Q: What does PBE give for cubic MgCd3O4 (Pm-3m, No. 221) (remark: doubtful: it includes the strain energy of another functional's geometry)?
A: The mixing enthalpy with respect to Fm-3m MgO and Fm-3m CdO is 86.25 meV atom⁻¹.

Q: What does PBE give for tetragonal MgCdO2 (P4/mmm, No. 123)?
A: The mixing enthalpy with respect to Fm-3m MgO and Fm-3m CdO is 136.7 meV atom⁻¹.

Q: What does PBEsol give for Mg3CdO4 (Pm-3m)?
A: The mixing enthalpy with respect to Fm-3m MgO and Fm-3m CdO is 125.9 meV atom⁻¹.